Calculated properties

| crystal | system | functional | remark | result |
|---|---|---|---|---|
| amorphous InGaZnO₄ (a-InGaZnO₄) | In atom (bonded to 6 O at 2.12 to 2.52 Å), defect-free, quenched sample 6 | r²SCAN | such values missed their lab check, which had only other elements; a learned potential made the glass | nuclear quadrupole interaction constant C_Q(¹¹⁵In) -182 MHz; EFG tensor asymmetry 0.52 |
| a-In–Ga–Zn–O with cation ratio In:Ga:Zn = 2:1:1 | In atom (bonded to 5 O; 2.60 Å from the defect) at interstitial H (charge -1; as H on metal; nearest metals Zn at 1.5 Å, Ga at 2.1 Å, In at 2.6 Å, In at 3.2 Å and Ga at 3.5 Å) | HSE06 on r2SCAN geometries | such values missed their lab check, which had only other elements; a learned potential made the glass; usually not the lowest form at this charge | nuclear quadrupole interaction constant C_Q(¹¹⁵In) -243 MHz |
| amorphous In-Ga-Zn oxide (In:Ga:Zn = 10:1:1) | In atom (bonded to 6 O at 2.09 to 2.41 Å), defect-free, quenched sample 2 | HSE06 on r2SCAN geometries | such values missed their lab check, which had only other elements; a learned potential made the glass | nuclear quadrupole interaction constant C_Q(¹¹⁵In) 215 MHz |
| amorphous In-Ga oxide (In:Ga = 3:1) | In atom (neighbours O at 2.05, 2.05, 2.08 and 2.08 Å; nearest metal In at 3.38 Å; 2.23 Å from the defect) at an O vacancy (charge +2; the missing O was bonded to 3 In and 1 Ga; nearest metals In at 2.2 Å, Ga at 2.3 Å, In at 2.3 Å, In at 2.8 Å and Ga at 3.1 Å) | HSE06 on r2SCAN geometries | such values missed their lab check, which had only other elements; a learned potential made the glass | nuclear quadrupole interaction constant C_Q(¹¹⁵In) 419 MHz; EFG tensor asymmetry 0.21 |